Relaxed structures from a DFT study of Mo on Bi's site in BiSbTe3 (P2/m)

They can include metastable forms and reference structures, such as a clean host or a free molecule. Learned potentials proposed many of the starting structures, and made any amorphous part.

A periodic cell (Bi9MoSb10Te30, charge -1), relaxed in DD-RSH-CAM:
50
Lattice="-7.5259 8.6777 0.0044 5.0161 4.3389 10.3884 2.5098 8.6777 -10.3928" pbc="T T T"
Sb 1.284 10.839 -8.399
Bi -2.501 13.032 -8.37
Te -3.651 15.462 -6.98
Te 0.117 8.666 -6.715
Te 0.098 12.998 -6.699
Te -1.23 6.507 -3.766
Te -1.238 10.849 -3.771
Te 2.418 8.69 -3.711
Te -5.133 13.043 -3.674
Te 2.474 12.995 -3.674
Te -1.227 15.125 -3.708
Bi -2.532 12.98 -2.051
Sb 1.221 6.501 -2.019
Bi -2.529 8.684 -2.014
Sb 1.262 10.815 -2.003
Bi 5.056 12.982 -2.026
Bi -2.491 17.302 -2.019
Sb -6.328 10.866 -1.911
Sb 1.273 15.142 -1.901
Te 0.012 4.318 -0.057
Te 3.753 6.524 -0.016
Te -0.015 8.681 -0.003
Te 3.719 10.84 -0.018
Te 0.004 13.022 -0.008
Te 3.744 15.175 -0.032
Te -0.007 17.316 0.002
Te -3.886 6.699 0.136
Te -7.358 8.693 0.116
Te -3.873 10.672 0.135
Mo -5.043 8.684 1.834
Bi 2.497 4.34 2.036
Sb -1.287 6.504 1.984
Bi 2.46 8.683 2.023
Sb -1.278 10.866 2.037
Sb 6.286 10.884 2.012
Bi 2.47 13.021 2.012
Sb -1.248 15.215 1.983
Te -2.793 8.644 3.316
Te 1.366 1.911 3.426
Te 5.124 8.692 3.676
Te -2.446 12.98 3.718
Te 1.195 15.207 3.737
Te 1.157 6.496 3.753
Te 1.177 10.836 3.76
Te -3.69 10.822 6.631
Te 3.761 6.545 6.671
Te -0.117 8.686 6.716
Te -0.107 13.012 6.715
Bi 2.483 8.702 8.355
Sb -1.257 10.851 8.364

A periodic cell (Bi9MoSb10Te30, charge -1, net moment 2 μB), relaxed in DD-RSH-CAM:
50
Lattice="-7.5259 8.6777 0.0044 5.0161 4.3389 10.3884 2.5098 8.6777 -10.3928" pbc="T T T"
Sb 1.314 10.839 -8.421
Bi -2.51 13.054 -8.369
Te -3.664 15.446 -6.913
Te 0.106 8.659 -6.735
Te 0.112 12.998 -6.724
Te -1.223 6.503 -3.753
Te -1.212 10.845 -3.76
Te 2.429 8.691 -3.681
Te -5.126 13.048 -3.656
Te 2.458 13.009 -3.671
Te -1.204 15.147 -3.692
Bi -2.501 13.008 -2.057
Sb 1.233 6.498 -1.986
Bi -2.51 8.678 -2.045
Sb 1.256 10.808 -1.986
Bi 4.996 12.982 -2.048
Bi -2.503 17.333 -2.009
Sb -6.313 10.851 -1.94
Sb 1.253 15.167 -1.893
Te -0.018 4.334 -0.041
Te 3.753 6.497 -0.009
Te -0.016 8.686 -0.005
Te 3.748 10.844 -0.007
Te -0.013 13.008 0.001
Te 3.765 15.178 -0.01
Te 0.003 17.328 0.003
Te -3.867 6.652 0.089
Te -7.37 8.683 0.099
Te -3.867 10.697 0.099
Mo -5.029 8.676 1.753
Bi 2.483 4.323 2.026
Sb -1.294 6.513 1.961
Bi 2.462 8.677 2.034
Sb -1.298 10.847 2.007
Sb 6.306 10.882 1.994
Bi 2.47 13.027 2.023
Sb -1.245 15.213 1.984
Te -2.749 8.654 3.403
Te 1.35 1.922 3.489
Te 1.149 6.497 3.744
Te 5.12 8.683 3.661
Te -2.453 12.989 3.687
Te 1.198 15.213 3.747
Te 1.156 10.83 3.752
Te -3.713 10.822 6.645
Te 3.768 6.522 6.658
Te -0.138 8.682 6.736
Te -0.118 13.033 6.716
Bi 2.491 8.67 8.322
Sb -1.28 10.853 8.378

A periodic cell (Bi9MoSb10Te30, charge -3), relaxed in DD-RSH-CAM:
50
Lattice="-7.5259 8.6777 0.0044 5.0161 4.3389 10.3884 2.5098 8.6777 -10.3928" pbc="T T T"
Sb 1.289 10.853 -8.37
Bi -2.577 13.045 -8.276
Te -3.584 15.487 -6.885
Te 0.135 8.667 -6.7
Te 0.119 12.992 -6.705
Te -1.262 6.484 -3.767
Te -1.171 10.873 -3.766
Te 2.429 8.713 -3.713
Te 2.513 13.014 -3.679
Te -5.092 13.113 -3.699
Te -1.194 15.145 -3.694
Sb 1.243 6.469 -2.051
Bi -2.497 12.969 -2.075
Bi -2.553 8.657 -2.011
Sb 1.31 10.813 -1.997
Bi 5.031 13.005 -1.984
Bi -2.483 17.276 -1.985
Sb -6.318 10.815 -1.875
Sb 1.301 15.151 -1.869
Te -0.001 4.315 -0.083
Te 3.755 6.526 -0.037
Te -0.023 8.706 0.004
Te 3.767 10.824 0.015
Te 0.007 13.027 0
Te 3.759 15.181 -0.012
Te 0.018 17.339 -0.016
Te -3.825 6.686 0.102
Te -7.314 8.712 0.075
Te -3.883 10.645 0.172
Sb -1.295 6.474 1.941
Mo -5.051 8.618 1.864
Sb -1.273 15.159 1.939
Bi 2.454 4.34 2.022
Bi 2.418 8.657 2.038
Sb -1.297 10.847 1.993
Bi 2.484 13.004 2.017
Sb 6.335 10.811 2.107
Te -2.826 8.616 3.314
Te 1.446 1.816 3.399
Te 5.121 8.67 3.668
Te -2.457 12.996 3.668
Te 1.14 6.48 3.767
Te 1.167 10.832 3.761
Te 1.192 15.185 3.752
Te 3.777 6.525 6.704
Te -0.169 8.689 6.711
Te -3.668 10.856 6.666
Te -0.119 13.014 6.728
Bi 2.445 8.689 8.369
Sb -1.301 10.845 8.394

A periodic cell (Bi9MoSb10Te30, charge -1, net moment 4 μB), relaxed in DD-RSH-CAM:
50
Lattice="-7.5259 8.6777 0.0044 5.0161 4.3389 10.3884 2.5098 8.6777 -10.3928" pbc="T T T"
Sb 1.321 10.842 -8.412
Bi -2.5 13.055 -8.359
Te -3.656 15.437 -6.904
Te 0.118 8.662 -6.721
Te 0.126 12.997 -6.726
Te -1.205 6.5 -3.743
Te 2.439 8.694 -3.671
Te -1.195 10.851 -3.749
Te -5.109 13.047 -3.651
Te 2.463 13.013 -3.669
Te -1.189 15.154 -3.686
Sb 1.251 6.493 -1.976
Bi -2.496 8.676 -2.041
Sb -6.297 10.841 -1.957
Sb 1.271 10.813 -1.977
Bi -2.487 13.014 -2.037
Bi 4.997 12.99 -2.028
Bi -2.501 17.339 -1.992
Sb 1.261 15.169 -1.892
Te -0.007 4.338 -0.027
Te -0.003 8.685 0.003
Te 3.758 10.847 0.013
Te 0.003 13.005 0.018
Te -3.76 15.175 0.012
Te 3.774 15.18 0.013
Te 0.018 17.336 0.012
Te -3.85 6.645 0.089
Te -7.371 8.678 0.093
Te -3.851 10.705 0.097
Mo -5.02 8.678 1.76
Bi 2.492 4.321 2.025
Sb -1.28 6.505 1.956
Sb -1.291 10.842 2.007
Sb 6.313 10.883 2
Bi 2.485 13.029 2.05
Sb -1.238 15.202 2.007
Bi 2.474 8.675 2.057
Te -2.731 8.651 3.406
Te 1.361 1.934 3.499
Te 1.158 6.491 3.743
Te 5.132 8.68 3.674
Te -2.443 12.989 3.687
Te 1.164 10.827 3.761
Te 1.212 15.217 3.762
Te 3.778 6.517 6.655
Te -0.133 8.678 6.745
Te -3.702 10.827 6.662
Te -0.11 13.036 6.722
Bi 2.498 8.667 8.333
Sb -1.279 10.847 8.404

A periodic cell (Bi9MoSb10Te30, charge -3, net moment 2 μB), relaxed in DD-RSH-CAM:
50
Lattice="-7.5259 8.6777 0.0044 5.0161 4.3389 10.3884 2.5098 8.6777 -10.3928" pbc="T T T"
Sb 1.303 10.881 -8.428
Bi -2.506 13.066 -8.366
Te -3.631 15.454 -6.894
Te 0.104 8.631 -6.735
Te 0.124 12.954 -6.745
Te -1.237 6.513 -3.769
Te 2.442 8.732 -3.654
Te -1.167 10.857 -3.739
Te -1.175 15.146 -3.666
Te -5.121 13.068 -3.634
Te 2.494 13.064 -3.622
Bi -2.489 8.672 -2.055
Sb 1.229 6.459 -1.976
Sb 1.29 10.775 -1.96
Bi -2.465 13.012 -2.025
Bi 5.026 12.977 -2.019
Bi -2.485 17.329 -1.994
Sb -6.297 10.835 -1.917
Sb 1.3 15.147 -1.841
Te -0.023 4.339 -0.037
Te 3.735 6.491 -0.014
Te -0.015 8.683 0.007
Te 3.776 10.84 0.021
Te -0.01 13 0.029
Te 3.806 15.187 0.021
Te 0.01 17.342 0.012
Te -3.848 6.642 0.073
Te -7.348 8.686 0.117
Te -3.856 10.691 0.096
Mo -4.997 8.663 1.761
Sb -1.287 6.542 1.94
Bi 2.477 4.304 2.019
Bi 2.458 8.678 2.039
Sb -1.284 10.867 1.982
Sb 6.308 10.899 1.993
Bi 2.494 13.041 2.034
Sb -1.253 15.213 1.983
Te -2.741 8.627 3.403
Te 1.385 1.902 3.483
Te 1.143 6.478 3.735
Te 5.122 8.665 3.652
Te 1.146 10.82 3.747
Te -2.453 12.984 3.668
Te 1.213 15.215 3.745
Te 3.774 6.525 6.658
Te -3.709 10.817 6.66
Te -0.118 13.059 6.74
Te -0.158 8.705 6.776
Bi 2.482 8.665 8.307
Sb -1.276 10.863 8.43
